Calculations on the reaction [C7H17NO2Si]H* + Ru(EtCp)2 → [C7H17NO2Si]Ru(EtCp)* + EtCpH (Ru(EtCp)2 = bis(ethylcyclopentadienyl)ruthenium) at a full inhibitor layer of (3-aminopropyl)triethoxysilane (bound by APTES + H* → SiC7H18NO2* + C2H6O; 1.4 per nm²) on amorphous SiO2 with 4.1 OH per nm² (1.45 nm² cell) with r2SCAN+rVV10 (remark: an unconfirmed saddle; one patch of a glass that a learned potential made; the slab has a lower form) yield a H–C distance between the reacting atoms in the transition state of 1.23 Å, a Ru–N distance between the reacting atoms in the transition state of 2.09 Å, a N–H distance between the reacting atoms in the transition state of 1.54 Å, a shortest reacting Ru–C distance at the TS (of 5) of 2.10 Å and a longest reacting Ru–C bond distance in the transition-state structure, of 5 of 3.08 Å.